Calculated properties

Crystal  Space group  Case  Method  Remark  Result  expt.
PdGeSe₄  P2/m  freestanding sheet, 2 layers thick  HSE06+D3(BJ)  -  calculated lowest direct band-gap energy E_dir 1.026 eV  -
Li2SnF6  P42/mnm  -  MS-PBEl  -  calculated lowest direct band-gap energy E_dir 5.945 eV  -
Rb₂CaSn₂Se₄  C2/m  (100) face, film 7.7 angstroms in thickness  hybrid DFT (HSE06)  -  calculated lowest direct band-gap energy E_dir 2.112 eV  -
TlCdSbBr6  P312  (11-20) surface, 14.3 Å film  HISS  -  calculated lowest direct band-gap energy E_dir 4.040 eV  -
KAs₂  C2/m  (010) face, film 10.9 angstroms in thickness  HISS  -  calculated lowest direct band-gap energy E_dir 0.756 eV  -
MgHg₂SSe₂  Cmc2₁  (110) face, film 12.6 angstroms in thickness  HSE12  -  calculated lowest direct band-gap energy E_dir 2.153 eV  -
CeTi₂O₆  P3̄1m  -  HSE12  -  calculated lowest direct band-gap energy E_dir 4.019 eV; harmonic average of the effective mass of holes over crystal directions 2.592 m_0  CeTi2O6 (C2/m): band gap 2.7 eV
Rb₄OBr₂  I4/mmm  -  r²SCAN+D3(BJ)  -  calculated lowest direct band-gap energy E_dir 0.954 eV  -
CdGa₂HfO₆  P3̄m1  -  hybrid DFT (HSE06)  -  calculated lowest direct band-gap energy E_dir 2.765 eV  -
K2Po  Fm-3m  (111) surface, 19.1 Å film  TASK  doubtful: the result may have an error that comes from the set-up or the analysis  calculated lowest direct band-gap energy E_dir 3.399 eV  -
HfZrS2Se2  C2/m  sheet, 1 layer  optB88-vdW  -  calculated lowest direct band-gap energy E_dir 0.909 eV  -
MgCd₂S₃  Cmc2₁  (010) face, film 7.1 angstroms in thickness  HSE12s  -  calculated lowest direct band-gap energy E_dir 3.195 eV  -
MgCd₂Cl₆  C2/m  freestanding sheet, 2 layers thick  HSEsol  -  calculated lowest direct band-gap energy E_dir 5.305 eV  -
Ca2Hf3O8  C2/m  (100) surface, 10.5 Å film  hybrid DFT (HSE06)  -  calculated lowest direct band-gap energy E_dir 4.672 eV  -
CsTlTe  P3m1  (11-20) surface, 9.9 Å film  TASK  -  calculated lowest direct band-gap energy E_dir 2.768 eV  -
BaAu₂SnS₄  I222  (010) face, film 11.5 angstroms in thickness  PBEsol+D3(BJ)  -  calculated lowest direct band-gap energy E_dir 1.597 eV  -